First-principles data

When a slab model of the (0001) surface of Ni2In3 (about 10 Å thick, with Au for the outermost In) is calculated with DFT-PBEsol, the avg. NN distance r_NN is 2.535 Å and the out-of-plane distance between the outermost atoms is 8.687 Å.
We ran DFT-PBE on a EuSrO2(110) slab in P4/mmm, tetragonal (10.3 Å film) and found that its specific surface energy is 0.49 J m-2.
When a Cs2SnI6 double perovskite(111) slab (20.0 Å film) is calculated with DFT-PBE (remark: doubtful: it includes the strain energy of another functional's geometry), the specific surface energy is 0.03 J m-2.
When Cd2Hg2Zn4P4Br3Cl in Fmm2, orthorhombic is calculated with DFT (LDA) (remark: doubtful: it includes the strain energy of another functional's geometry), the formation enthalpy is -0.44 eV atom⁻¹.
When W2SSe3 in P2/m is calculated with PBE+D3(BJ), the harmonic average of the effective mass of holes over crystal directions is 0.804 m0.
We ran WC on the (110) surface of β-tin Si in I41/amd (11.8 Å film) and found that its density of states within about 0.2 eV of the Fermi energy is 0.430 states/eV per atom.
We ran PBE+rVV10L on NbW3S4Se4 in Pm, monoclinic and found that its density of states within about 0.4 eV of the Fermi energy is 0.252 states/eV per atom.
When Sc4InN5 in R-3m is calculated with DFT (LDA), the theoretical largest gap near E_F is 0.377 eV and the theoretical gap between the highest occupied and lowest unoccupied levels is 0.377 eV.